When Ti2CSn MAX phase (ε_biaxial = +1.6%, strain plane (0001) in the ordered-cell basis) is calculated with r2SCAN+D3(BJ)+SOC, the density of electronic states g(E) within roughly 0.4 eV on either side of the Fermi level is 0.468 states/eV per atom.
When Ga2InAs3 (space group Imm2) is calculated with LDA, the E_form is -0.27 eV/atom.
We ran PET-MAD-S 1.6 (machine-learned potential) on P_{Se} (next to 2 Cd and 2 Hg) in HgCd3S2Se2 (space group Pmm2) (substituted fraction x = 1/8) and found that its substitution energy E_sub is 1.47 eV.
When Sn_{Al} (site 1 of 2) in Al2GaSb3 (space group P3m1) (substituted fraction x = 1/8) is calculated with r2SCAN (remark: doubtful), the computed largest E_g near the Fermi energy is 0.460 eV.